First-principles data

[DFT-PBEsol] (001)-oriented rocksalt lithium iodide surface, 8.9 Å thick film: calculated band gap = 4.25 eV; vs lab value: bulk LiI (Fm-3m): band gap 5.9 eV
[PBE+D4] Mg2Cd4Se3Te3 [No. 156]: calculated largest energy gap near the Fermi level = 0.636 eV, calculated electronic gap between occupied and empty levels = 0.636 eV
[DFT-r2SCAN] ThIrGa [P31m], neutral Th vacancy, 27-atom cell, from the pure elements: defect formation energy = 4.41 eV
[LAK] Ti3ZrCrN5 [No. 8] (remark: doubtful: it includes the strain energy of another functional's geometry): formation energy referenced to the C2/m phases of Ti3Cr2N5 and Ti3Zr2N5 = 24.86 meV/atom
[DFT-HSE06] BiSb3Se2Te4 [No. 8] (remark: doubtful: the gap is so narrow that the bands may be crossed or inverted): calculated band gap = 0.03 eV
[DFT (LDA)] MgCdSSe [No. 156], neutral Mg-on-Cd antisite (MgCd), 36-atom cell, chemical potentials of the pure elements (remark: doubtful: it includes the strain energy of another functional's geometry): defect formation energy = -1.53 eV
[rev-vdW-DF2] GeSb2Se2Te2 [No. 160]: unit-cell parameter a = 4.161 Å, length of lattice vector c = 39.89 Å, mass per unit volume = 6.074 g/cm^3, mean distance to the closest neighbouring atom = 2.878 Å, mean layer spacing = 13.30 Å
[DFT-r2SCAN] CsAgF3 [No. 140]: unit-cell parameter a = 6.349 Å, length of lattice vector c = 8.705 Å; vs lab value: a = 6.489, c = 8.52 Å (tetragonal distorted perovskite)
[SevenNet-l3i5 (machine-learned potential)] 2H-silicon carbide, Si-site P (PSi), -0.75% (0001) epitaxial strain, dopant fraction 1/18: substitutional energy = 0.85 eV
[PBE+U] MgTiO3 (magnesium titanate) [No. 12], (100) face, 12.7 Å thick film: calculated band gap = 3.63 eV; vs lab value: bulk MgTiO3 (geikielite, R-3): band gap 3.7 eV
[DFT-PBEsol] HfZrC2 [No. 129], neutral Zr-on-Hf antisite (ZrHf), supercell of 32 atoms: avg. 1NN radial relaxation around the defect (+ outward, − inward) = 0.013 Å, maximum change in position of a host atom = 0.015 Å
[r²SCAN+rVV10] Bi2SSe2 [No. 166], nanosheet, 1L: VBM depth below vacuum = 6.25 eV
[DFT-PBEsol] (10-10)-oriented Co3Cu3Al2 surface [No. 166], 3.5 Å thick film: γ_surf = 2.16 J/m²
[revPBE+D3(BJ)] GaAlAsN [No. 8] (remark: doubtful: it includes the strain energy of another functional's geometry): ΔEf = -0.46 eV/atom
[PET-OMat-S (machine-learned potential)] InGaAs2 [No. 160], neutral Ga-site vacancy (VGa) (site 2 of 2), 32-atom cell, chemical potentials of the pure elements: defect formation energy = 2.84 eV
[DFT-PBEsol] Ti5NiBSi2 [No. 38]: volume per atom = 13.5 Å³ per atom